DFT results

formula  space group  system  method  remark  result  expt.
orthorhombic lanthanum gallate  -  -  hybrid DFT (HSE06)  -  lattice constant a 5.507 Å; lattice constant b 7.782 Å; lattice constant c 5.504 Å  a = 3.875 Å (perovskite, on the paper's own axes)
Mn3Rh2Se8  #12  -  DFT (r2SCAN)  not the ground state  lattice constant a 12.61 Å; lattice constant b 7.281 Å; lattice constant c 6.538 Å  -
Zr2VFe3  #166  W atom occupying a Zr lattice site, substitution level 1/8  DFT (r2SCAN)  doubtful  lattice constant a 5.059 Å; lattice constant c 12.23 Å; mean distance from the doped site to its 16 nearest neighbours 2.952 Å; change in volume per atom -1.983 %  -
1T-NbS2  P-3m1  Pd substituting for Nb, 1 in 9  r2SCAN+D3(BJ)  -  lattice constant a 3.402 Å; lattice constant c 5.799 Å; mean distance from the doped site to its 6 nearest neighbours 2.400 Å; change in volume per atom 0.575 %  -
HgZn2SSe2  #8  -  hybrid DFT (HSE06)  -  lattice constant a 13.51 Å; lattice constant b 4.051 Å; lattice constant c 5.781 Å; density 6.041 g/cm³; mean distance to the nearest neighbour 2.431 Å; β of the conventional cell 115.1 °  -
MnAu6Ag2  #12  -  DFT (PBEsol)  -  lattice constant a 9.110 Å; lattice constant b 3.999 Å; lattice constant c 8.655 Å; density 16.14 g/cm³; mean distance to the nearest neighbour 2.828 Å; β of the conventional cell 108.6 °  -
TiAg3Zn12  #123  In atom occupying an Ag lattice site (site 1 of 2), substitution level 1/6  DFT (r2SCAN)  -  lattice constant a 3.974 Å; lattice constant c 15.26 Å; mean distance from the doped site to its 12 nearest neighbours 2.840 Å; change in volume per atom 1.820 %  -
ordered Mg0.5Zn0.5S0.75Se0.25  #6  -  hybrid DFT (HSE06)  -  lattice constant a 6.467 Å; lattice constant b 3.977 Å; lattice constant c 6.889 Å  -
CaHfCu4Al2  P-6m2  W substituting for Hf, 1 in 4  DFT (r2SCAN)  -  lattice constant a 4.216 Å; lattice constant c 8.434 Å; mean distance from the doped site to its 14 nearest neighbours 2.795 Å; change in volume per atom -1.550 %  -
LaRuGe  P4/nmm  -  DFT (r2SCAN)  -  lattice constant a 4.339 Å; lattice constant c 7.076 Å; density 7.795 g/cm³; mean distance to the nearest neighbour 2.703 Å; shortest distance between two atoms 2.518 Å  -
Mg2La3In4  #12  -  DFT (r2SCAN)  -  lattice constant a 11.78 Å; lattice constant b 4.979 Å; lattice constant c 9.541 Å; density 5.930 g/cm³; mean distance to the nearest neighbour 3.039 Å; β of the conventional cell 112.3 °  -
RbVP2S7  C2  Sb substituting for S (site 2 of 4), 1 in 28  DFT (r2SCAN)  -  lattice constant a 8.649 Å; lattice constant b 9.830 Å; lattice constant c 6.642 Å; mean distance from the doped site to its nearest neighbour 2.501 Å; change in volume per atom 2.462 %  -
LaPd2Au  #51  Sr atom occupying a La lattice site, substitution level 1/8  DFT (r2SCAN)  -  lattice constant a 5.414 Å; lattice constant b 4.369 Å; lattice constant c 6.982 Å; mean distance from the doped site to its 13 nearest neighbours 3.308 Å; change in volume per atom 0.264 %  -
ordered AlAs0.75Sb0.25  #38  Sn atom occupying a Sb lattice site, substitution level 1/4  DFT (r2SCAN)  -  lattice constant a 4.062 Å; lattice constant b 16.40 Å; lattice constant c 11.74 Å; mean distance from the doped site to its 4 nearest neighbours 2.633 Å; change in volume per atom 0.111 %  -
ordered In0.5Al0.5P0.25As0.75  #25  Ga atom occupying an In lattice site (next to 4 As), substitution level 1/8  DFT (r2SCAN)  -  lattice constant a 4.112 Å; lattice constant b 8.197 Å; lattice constant c 5.812 Å; mean distance from the doped site to its 4 nearest neighbours 2.465 Å; change in volume per atom -1.354 %  -
NbW2Al  #71  -  DFT (PBEsol)  -  lattice constant a 4.475 Å; lattice constant b 4.478 Å; lattice constant c 6.302 Å; density 12.82 g/cm³; mean distance to the nearest neighbour 2.736 Å; mean distance from Nb to its 8 nearest neighbours 2.737 Å  -
zinc blende aluminum phosphide  #216  Ir atom occupying an Al lattice site, substitution level 1/27  DFT (r2SCAN)  -  lattice constant a 5.472 Å; mean distance from the doped site to its 4 nearest neighbours 2.300 Å; change in volume per atom -0.410 %  -
ZrMoN2  #62  C atom occupying a N lattice site (next to 3 Mo and 3 Zr), substitution level 1/16  DFT (r2SCAN)  -  lattice constant a 5.533 Å; lattice constant b 3.063 Å; lattice constant c 10.44 Å; mean distance from the doped site to its 6 nearest neighbours 2.225 Å; change in volume per atom 0.362 %  -
Ca6VO8  #225  Y atom occupying a Ca lattice site, substitution level 1/12  DFT (PBEsol)  -  lattice constant a 9.338 Å; mean distance from the doped site to its 6 nearest neighbours 2.283 Å; change in volume per atom 0.185 %  -
bromargyrite (silver bromide)  -  -  DFT (r2SCAN)  -  lattice constant a 5.784 Å  a = 5.77 Å (sodium chloride structure, 298 K)
Pt5Cu  #65  -  DFT (r2SCAN)  -  lattice constant a 3.884 Å; lattice constant b 11.73 Å; lattice constant c 3.885 Å  -
Ca2Au3Zn4Al  #21  -  DFT (PBEsol)  -  lattice constant a 5.765 Å; lattice constant b 5.783 Å; lattice constant c 11.47 Å  -
5H-CaAlSi  -  Ge atom occupying a Si lattice site (site 3 of 3), substitution level 1/20  DFT (r2SCAN)  -  lattice constant a 4.191 Å; lattice constant c 21.94 Å; mean distance from the doped site to its 3 nearest neighbours 2.467 Å; change in volume per atom 0.100 %  -
Hf3Ta2S3Se7  P3m1  Sb substituting for Se (site 4 of 7), 1 in 21  r2SCAN+D3(BJ)  -  lattice constant a 3.603 Å; lattice constant c 30.80 Å; mean distance from the doped site to its 3 nearest neighbours 2.874 Å; change in volume per atom 0.225 %  -